DFT results

Crystal; Space group; System; Functional; Remark; Result
BiGaSnTe; R3m; sheet, 1 layer; rVV10; -; formation energy 0.01 eV atom⁻¹
PdIrGe; P4/nmm; (100)-oriented surface, 5.8 Å thin film; WC; -; electron work function 4.97 eV
Sn2Hg2Ag3CuTe8; C2; -; hybrid DFT (HSE06); doubtful: it includes the strain energy of another functional's geometry; mixing energy relative to Cu2HgSnTe4 and Ag2HgSnTe4 in the I-42m structure 1.942 meV per atom
Ga2Zn2Ca2Sr; R-3m; (11-20)-oriented surface, 11.2 Å thin film; r²SCAN+SOC; -; electronic DOS in a window of about ±0.2 eV centered on the Fermi energy 0.488 states/eV per atom
FeZr3Si3; C2/m; germanium at the silicon position (next to 3 Fe), 1/18 substitution; DFT (r2SCAN); -; electronic DOS in a window of about ±0.4 eV centered on the Fermi energy 0.485 states/eV per atom
Zn2PdY3; P4/mmm; (110)-oriented surface, 9.9 Å thin film; hybrid DFT (HSE06); -; electron work function 3.29 eV
Ga6InP3As4; Cm; aluminum at the gallium position (site 1 of 6), 1/18 substitution; hybrid DFT (HSE06); -; "theoretical largest energy gap near the Fermi level 1.470 eV; theoretical energy separation between the highest filled and lowest empty states 1.470 eV"
GaAgV4C2; P-6m2; (11-20)-oriented surface, 7.2 Å thin film; hybrid DFT (HSE06); -; electron work function 3.66 eV
MoSi2-type AlCr2; -; tantalum at the chromium position, 1/18 substitution; DFT (r2SCAN); -; "a-axis length 2.965 Å; cell length c 8.641 Å; average distance from the dopant site to its 4 nearest neighbors 2.489 Å; change in cell volume per atom 2.539 %"
Ga4NP2As; Cm; oxygen at the phosphorus position (site 2 of 2), 1/8 substitution; DFT-PBEsol; -; substitution energy -1.19 eV
CoCr3; Pm-3n; neutral vacant cobalt site, calculated in a cell of 32 atoms; DFT-PBEsol; -; "electronic DOS in a window of about ±0.4 eV centered on the Fermi energy 1.335 states/eV per atom; spin polarisation in the vicinity of the Fermi level -0.09 %; net spin magnetisation per cell 8.463 μB; largest single-site spin moment (m_max) 0.660 μB"
Ti3Ni2Si4; C2/m; (001) surface, 20.4 Å film; DFT (r2SCAN); -; "nearest-neighbor distance averaged over all atoms 2.346 Å; slab thickness between the outermost nuclei 18.44 Å; minimum atomic pair distance r_min 2.170 Å"
GeS2; Fdd2; (010)-oriented surface, 20.7 Å thin film; DFT (r2SCAN); -; theoretical min. direct gap 2.013 eV
Ag2Na4PSb; Amm2; germanium at the antimony position, 1/4 substitution; DFT-PBEsol; -; substitution energy 1.46 eV
Al2Ti8C3N3; P3m1; oxygen at the nitrogen position (site 2 of 3), with 16.7% oxygen; DFT (r2SCAN); -; electronic DOS in a window of about ±0.4 eV centered on the Fermi energy 0.388 states/eV per atom
Ge3Si3C8; R3m; -; hybrid DFT (HSE06); -; "theoretical largest energy gap near the Fermi level 1.442 eV; theoretical energy separation between the highest filled and lowest empty states 1.442 eV"